Al2CO [R-3m] by r²SCAN → mass density 3.44 g/cm3, ΔE vs. competing phases 85 meV per atom, cohesive energy 5.83 eV atom⁻¹ [measured: Al2CO (wurtzite type, P63mc): density = 3.09 g/cm³ (X-ray density, x-ray diffraction)]
Sm3Au3Bi4 [I-43d] by HSE06+D3 → mass density 12.59 g/cm3, ΔE vs. competing phases -66 meV per atom
hexagonal ErGaO3 by r²SCAN → mass density 7.90 g/cm3, ΔE vs. competing phases 23 meV per atom
half-Heusler LaPtBi by r²SCAN → mass density 10.80 g/cm3, ΔE vs. competing phases -72 meV per atom, cohesive energy 5.13 eV atom⁻¹, density of states at the Fermi level 0.01 per eV per atom
ThCo2Ni3 [P6/mmm] by r²SCAN → mass density 10.59 g/cm3, ΔE vs. competing phases 83 meV per atom, cohesive energy 5.06 eV atom⁻¹, density of states at the Fermi level 0.78 per eV per atom
Er2MoO6 [C2/c] by HSE06 → mass density 7.84 g/cm3, ΔE vs. competing phases -17 meV per atom
Y3Cu5 [Cmcm] by r²SCAN → mass density 6.45 g/cm3, ΔE vs. competing phases 6 meV per atom, cohesive energy 4.22 eV atom⁻¹, density of states at the Fermi level 0.62 per eV per atom
Ba3(PSe4)(PO4) [P-1] by r2SCAN+rVV10 → mass density 4.84 g/cm3, ΔE vs. competing phases 6 meV per atom, cohesive energy 5.03 eV atom⁻¹
Na2BiO3 [C2/c] by r²SCAN → mass density 6.30 g/cm3, ΔE vs. competing phases 24 meV per atom, cohesive energy 3.66 eV atom⁻¹, density of states at the Fermi level 0.04 per eV per atom
Pb7ScTi8O24 [P4mm] by r²SCAN → mass density 7.20 g/cm3, ΔE vs. competing phases 44 meV per atom, cohesive energy 5.88 eV atom⁻¹, density of states at the Fermi level 0.12 per eV per atom
half-Heusler ZrNiSn [F-43m] by r²SCAN → mass density 7.80 g/cm3, ΔE vs. competing phases -205 meV per atom, cohesive energy 5.26 eV atom⁻¹ [measured: density = 7.81 g/cm³ (MgAgAs type, X-ray density, X-ray powder diffraction)]
Ba2SnTe3 [Pnma] by r2SCAN+rVV10 → mass density 5.47 g/cm3, ΔE vs. competing phases 115 meV per atom, cohesive energy 3.96 eV atom⁻¹
Ga3AsTe2Se [Cm] by r2SCAN+rVV10 → mass density 5.46 g/cm3, ΔE vs. competing phases 33 meV per atom, cohesive energy 3.28 eV atom⁻¹
NiRhP6 [C2/m] by r²SCAN → mass density 4.64 g/cm3, ΔE vs. competing phases 27 meV per atom, cohesive energy 4.27 eV atom⁻¹, density of states at the Fermi level 0.39 per eV per atom
TaNb2C3 [C2/m] by r²SCAN → mass density 9.95 g/cm3, ΔE vs. competing phases 13 meV per atom, cohesive energy 7.94 eV atom⁻¹, density of states at the Fermi level 0.31 per eV per atom
Zr5CuSb3 [P6_3/mcm] by r²SCAN → mass density 7.86 g/cm3, ΔE vs. competing phases -60 meV per atom, cohesive energy 5.22 eV atom⁻¹, density of states at the Fermi level 0.48 per eV per atom